First-principles data

VTiSi4 in P21/m, Cr dopant on a vanadium site, 1 in 4 by DFT (r2SCAN) => unit cell dimension a 6.729 angstrom, length of lattice vector b 3.588 angstrom, length of lattice vector c 6.875 angstrom, mean distance between the dopant and its 10 nearest neighbours 2.571 angstrom, atomic volume change ΔΩ/Ω0 -0.990 %
phenacite-type germanium nitride, S dopant on a N site (site 2 of 2), 1 in 16 by DFT (PBEsol) => unit cell dimension a 8.219 angstrom, length of lattice vector c 3.128 angstrom, mean distance between the dopant and its 3 nearest neighbours 2.251 angstrom, atomic volume change ΔΩ/Ω0 5.544 %